DFT results

When Rb4ZnBi2 (R-3m) is calculated with r2SCAN + spin-orbit coupling, the SOC-induced valence-band spin splitting is 0.00 meV, the valence-band spin-splitting constant is 0.00 eV Å, the spin splitting Δ_CB is 0.00 meV and the k-linear conduction-band spin-splitting coefficient is 0.00 eV Å.